Calculated properties

r²SCAN run on InGa4Al3N8 in R3m finished: volume per atom = 11.5 Å3/atom
PET-OMAD-S (machine-learned potential) run on BaBr6Ni in R-3m, No. 166 finished: volume per atom = 27.4 Å3/atom
SG4 run on RbTaF6 in Fm-3m finished: static dielectric constant κ = 3.6
GGA-PBEsol run on CaMg5Se6 in C2/m, No. 12, biaxially strained by -1% in the (100) plane finished: frequency of the lowest Γ-point optical mode (negative values denote imaginary frequencies) = 97.41 cm-1, direction-averaged optical dielectric constant = 6.601, static refractive index n(0) averaged over directions = 2.569
MACE-MPA-0 (machine-learned potential) run on MoNb5 in Cmmm, No. 65, under uniaxial strain of -3.6% in the [010] direction, other dimensions fixed (remark: without LO-TO splitting) finished: highest optical phonon frequency at Γ = 244 cm-1
GGA-PBEsol run on Cu3Sr in R-3m, No. 166 finished: frequency of the lowest Γ-point optical mode (negative values denote imaginary frequencies) = 67.81 cm-1, phonon-limited basal-plane resistivity at 300 K = 7.340 μΩ cm, c-axis electron-phonon resistivity at 300 K = 38.10 μΩ cm, e-ph coupling constant = 0.275, electron mean free path at 300 K = 14.10 nm
optB88-vdW run on AsI6Li2Tl in R-3, No. 148, +1% axial strain in the [0001] direction finished: calculated direct band gap = 1.943 eV
r²SCAN run on KNa2O4V in I-42m, No. 121 (remark: doubtful) finished: hole eff. mass (directional harmonic avg.) = 3.653 m₀
r²SCAN+D3(BJ) run on ordered MgSiP0.5Sb1.5 in C2, No. 5 (remark: doubtful) finished: direction-averaged optical dielectric constant = 10.43, static refractive index n(0) averaged over directions = 3.230
r²SCAN run on ordered Ge0.25Si0.75O2 in Pmmm, No. 47 finished: volume per atom = 8.2 Å3/atom
HSE run on ordered Hg0.5Zn0.5Se0.25Te0.75 in P-4m2, No. 115 finished: calculated direct band gap = 0.644 eV
GGA-PBEsol run on Si in C2/m, +2% uniaxial strain along [100] finished: E_strained − E_unstrained = 2.958 meV atom⁻¹, applied uniaxial stress (σ > 0 for tension) = 2.337 GPa
HSE run on Hf2V2W3 in R-3m, on the lattice of Ti2V2W3 finished: calculated band-gap energy = 0.00 eV
r²SCAN run on NiPt2Ti in I4/mmm, No. 139 finished: ρ(300 K) = 15.9 μΩ cm
vdW-DF3-opt2 run on Mg2CoZn2Cu in C2/m finished: calculated band-gap energy = 0.00 eV
HSE run on zinc metasilicate in Pm-3m, No. 221 finished: density = 5.498 g/cm3, mean nearest-neighbour distance = 1.893 Å, a-axis lattice constant = 3.496 Å, Zn-site bond length averaged over the 12 nearest neighbours = 2.472 Å; vs expt.: ZnSiO3 (ilmenite, R-3): density 5.253 g/cm³ (X-ray density, powder X-ray diffraction)